Crystal & Space group & Theory & Average Bader charge of Pt [e] & Average Bader charge of Au [e] & Average Bader charge of Zn [e] \\
\hline
Pt2AuZn8 & Immm & r²SCAN & -1.18 & -0.93 & 0.41 \\